{"compound": "ZrSnS4", "space_group": "Imma", "system": "(110)-oriented surface, 7.6 Å thick film", "method": "LDA", "mean distance to the nearest neighbour [Å]": 2.433, "distance between the film's outermost nuclei [Å]": 5.912, "shortest distance between two atoms [Å]": 2.392}
{"compound": "LiNiP", "space_group": "P4/nmm", "system": "(100)-oriented surface, 7.5 Å thick film", "method": "PBE", "mean distance to the nearest neighbour [Å]": 2.317, "distance between the film's outermost nuclei [Å]": 5.867, "shortest distance between two atoms [Å]": 2.133}